r2SCAN+rVV10 gives SnP (R3m) (remark: without LO-TO splitting) a highest zone-center phonon of 316 cm-1.

GGA-PBEsol gives NbScSi (P4/nmm) a density of states within about 0.4 eV of the Fermi level of 0.786 states/eV per atom.

HSE06 hybrid DFT predicts that In2HgSrGe (I4mm) (remark: without LO-TO splitting) has a highest zone-center phonon of 184 cm-1.

r2SCAN meta-GGA predicts that ZnSrOTe (P6_3mc) (+0.75% biaxial strain in the (10-10) plane) has an energy relative to the unstrained cell of 0.733 meV/atom and a mean in-plane stress, positive in tension of 0.660 GPa.

r2SCAN meta-GGA gives PtMoNb2 (Immm) a volume of 16.7 Å³/atom.

SevenNet-l3i5 (machine-learned potential) gives ScCo2In (Fm-3m) a longitudinal speed of sound in a polycrystal of 4.656 km/s, a transverse speed of sound in a polycrystal of 1.722 km/s and an elastic Debye temperature of 235.7 K.

r2SCAN meta-GGA predicts that LaSc2RhZn2 (I4mm) (remark: doubtful: the cell and its end members may not have kept one structure) has an energy of mixing from Sc3RhZn2 and La3RhZn2 in the P4/mmm structure of 63.88 meV/atom.

r2SCAN meta-GGA predicts that Bi2CdSr2 (Cmc2_1) has a lowest optical phonon at the zone centre (negative if imaginary) of 41.59 cm⁻¹.